Calculated properties

1. Fe3Pd8 [I4/mmm]: r2SCAN imaginary part of the interband dielectric function averaged over 800–2500 nm 32.9, ⟨σ$_{abs}$⟩/V over the 700–1350 nm band for a small sphere in H₂O 3.9 μm² per μm³, ⟨σ$_{abs}$⟩/V over the 400–700 nm band for a small sphere in H₂O 14.7 μm² per μm³
2. NbPtGe [Pnma]: r2SCAN imaginary part of the interband dielectric function averaged over 800–2500 nm 29.1, ⟨σ$_{abs}$⟩/V over the 700–1350 nm band for a small sphere in H₂O 4.3 μm² per μm³, ⟨σ$_{abs}$⟩/V over the 400–700 nm band for a small sphere in H₂O 11.8 μm² per μm³
3. Sm$_9$Ga$_4$ [I4/m]: r2SCAN imaginary part of the interband dielectric function averaged over 800–2500 nm 32.6, ⟨σ$_{abs}$⟩/V over the 700–1350 nm band for a small sphere in H₂O 4.7 μm² per μm³, ⟨σ$_{abs}$⟩/V over the 400–700 nm band for a small sphere in H₂O 15.1 μm² per μm³
4. Sc$_2$PtGe [Fm$\bar{3}$m]: r2SCAN imaginary part of the interband dielectric function averaged over 800–2500 nm 23.9, ⟨σ$_{abs}$⟩/V over the 700–1350 nm band for a small sphere in H₂O 9.3 μm² per μm³, ⟨σ$_{abs}$⟩/V over the 400–700 nm band for a small sphere in H₂O 15.4 μm² per μm³
5. La$_3$RhPd [P2$_1$/c]: r2SCAN imaginary part of the interband dielectric function averaged over 800–2500 nm 42.4, ⟨σ$_{abs}$⟩/V over the 700–1350 nm band for a small sphere in H₂O 5.7 μm² per μm³, ⟨σ$_{abs}$⟩/V over the 400–700 nm band for a small sphere in H₂O 18.0 μm² per μm³
6. Ti3SnO [Pm-3m]: r2SCAN imaginary part of the interband dielectric function averaged over 800–2500 nm 32.2, ⟨σ$_{abs}$⟩/V over the 700–1350 nm band for a small sphere in H₂O 3.7 μm² per μm³, ⟨σ$_{abs}$⟩/V over the 400–700 nm band for a small sphere in H₂O 18.2 μm² per μm³
7. GeTe$_2$ [P$\bar{3}$m1]: r2SCAN imaginary part of the interband dielectric function averaged over 800–2500 nm 55.2, ⟨σ$_{abs}$⟩/V over the 700–1350 nm band for a small sphere in H₂O 1.2 μm² per μm³, ⟨σ$_{abs}$⟩/V over the 400–700 nm band for a small sphere in H₂O 13.6 μm² per μm³
8. Fe$_3$Ni$_2$ [P4/mmm]: r2SCAN+rVV10 imaginary part of the interband dielectric function averaged over 800–2500 nm 17.6, ⟨σ$_{abs}$⟩/V over the 700–1350 nm band for a small sphere in H₂O 5.6 μm² per μm³, ⟨σ$_{abs}$⟩/V over the 400–700 nm band for a small sphere in H₂O 13.8 μm² per μm³
9. Y$_2$Mn$_5$Co$_{12}$ [R$\bar{3}$m]: r2SCAN imaginary part of the interband dielectric function averaged over 800–2500 nm 43.6, ⟨σ$_{abs}$⟩/V over the 700–1350 nm band for a small sphere in H₂O 4.6 μm² per μm³, ⟨σ$_{abs}$⟩/V over the 400–700 nm band for a small sphere in H₂O 13.5 μm² per μm³
10. ZrTa$_2$N$_4$ [Cmcm]: r2SCAN imaginary part of the interband dielectric function averaged over 800–2500 nm 17.1, ⟨σ$_{abs}$⟩/V over the 700–1350 nm band for a small sphere in H₂O 10.0 μm² per μm³, ⟨σ$_{abs}$⟩/V over the 400–700 nm band for a small sphere in H₂O 15.0 μm² per μm³
11. Ti$_8$C$_3$N$_4$ [R$\bar{3}$m]: r2SCAN imaginary part of the interband dielectric function averaged over 800–2500 nm 31.7, ⟨σ$_{abs}$⟩/V over the 700–1350 nm band for a small sphere in H₂O 6.0 μm² per μm³, ⟨σ$_{abs}$⟩/V over the 400–700 nm band for a small sphere in H₂O 17.9 μm² per μm³
12. KPd$_2$Pb$_2$ [I4/mmm]: r2SCAN imaginary part of the interband dielectric function averaged over 800–2500 nm 13.6, ⟨σ$_{abs}$⟩/V over the 700–1350 nm band for a small sphere in H₂O 7.8 μm² per μm³, ⟨σ$_{abs}$⟩/V over the 400–700 nm band for a small sphere in H₂O 24.6 μm² per μm³
13. La$_3$IrSn [Pnma]: r2SCAN imaginary part of the interband dielectric function averaged over 800–2500 nm 22.5, ⟨σ$_{abs}$⟩/V over the 700–1350 nm band for a small sphere in H₂O 6.3 μm² per μm³, ⟨σ$_{abs}$⟩/V over the 400–700 nm band for a small sphere in H₂O 15.8 μm² per μm³
14. RuSn$_2$ [I4/mcm]: r2SCAN imaginary part of the interband dielectric function averaged over 800–2500 nm 27.8, ⟨σ$_{abs}$⟩/V over the 700–1350 nm band for a small sphere in H₂O 6.0 μm² per μm³, ⟨σ$_{abs}$⟩/V over the 400–700 nm band for a small sphere in H₂O 14.4 μm² per μm³
15. Y$_4$SiTe$_3$ [Cmmm]: r2SCAN imaginary part of the interband dielectric function averaged over 800–2500 nm 6.1, ⟨σ$_{abs}$⟩/V over the 700–1350 nm band for a small sphere in H₂O 12.3 μm² per μm³, ⟨σ$_{abs}$⟩/V over the 400–700 nm band for a small sphere in H₂O 15.4 μm² per μm³
16. Hf$_5$Sn$_3$O [P6$_3$/mcm]: r2SCAN imaginary part of the interband dielectric function averaged over 800–2500 nm 27.0, ⟨σ$_{abs}$⟩/V over the 700–1350 nm band for a small sphere in H₂O 6.0 μm² per μm³, ⟨σ$_{abs}$⟩/V over the 400–700 nm band for a small sphere in H₂O 12.9 μm² per μm³